{"compound": "CaNiSiGe2", "space_group": "#107", "system": "(1 0 0) face, 8.4 Å thick film", "method": "LDA", "work function [eV]": 4.24}
{"compound": "SrPd2P4", "space_group": "I4/mmm", "system": "(100) surface, 6.9 Å film", "method": "r2SCAN", "remark": "doubtful", "work function [eV]": 4.30}
{"compound": "Zr3PtCu2Al3", "space_group": "P-62m", "system": "(10-10) surface, 11.4 Å film", "method": "HSE12s", "work function [eV]": 3.23}
{"compound": "Hf2NiC", "space_group": "#63", "system": "(1 1 0) face, 9.8 Å thick film", "method": "r2SCAN+rVV10", "work function [eV]": 3.42}
{"compound": "LaPd4Sn6", "space_group": "#121", "system": "(0 0 1) face, 15.0 Å thick film", "method": "BEEF-vdW", "work function [eV]": 4.42}
{"compound": "SrRuGa", "space_group": "#129", "system": "(1 0 1) face, 11.3 Å thick film", "method": "HSEsol", "work function [eV]": 3.83}
{"compound": "MnFeS2", "space_group": "#115", "system": "2D form, 1 ML", "method": "r2SCAN+D3(BJ)", "remark": "doubtful", "work function [eV]": 5.34}
{"compound": "TiCo2NiSi2", "space_group": "P21/m", "system": "(010) surface, 7.3 Å film", "method": "r2SCAN", "work function [eV]": 4.60}
{"compound": "PtAu4", "space_group": "I4/m", "system": "(101) surface, 3.4 Å film", "method": "PBEsol", "work function [eV]": 5.31}
{"compound": "Ir3Se2Te4", "space_group": "#12", "system": "(1 1 0) face, 15.4 Å thick film", "method": "N12", "work function [eV]": 4.72}
{"compound": "NiCuIn4", "system": "(101)-cut slab, ~7 Å slab cut parallel to {111} of the cubic parent structure, with Sn occupying the outermost In sites", "method": "PBEsol", "work function [eV]": 4.38}
{"compound": "V3CrMn", "space_group": "#63", "system": "(0 0 1) face, 6.1 Å thick film", "method": "PBEsol", "work function [eV]": 4.85}